acetic acid adsorbed on Si(100)-(2×1), with one Br on each dimer atom, 0.85 intact molecules per nm² by r²SCAN+rVV10 -> net Bader charge on the adsorbate -0.01 e, vacuum level shift on adsorption -0.05 eV
Al(CH3CH(CH2)CH3)(Me-amd) adsorbed on Al/Cu-terminated η2-CuAl(001) (axes b < c < a), Me-amd: N,N'-dimethylacetamidinate by rev-vdW-DF2 -> net Bader charge on the adsorbate -1.03 e, work function change on adsorption (one adsorbate per 1.48 nm²) -0.46 eV, highest harmonic wavenumber of the adsorbate 3008 cm-1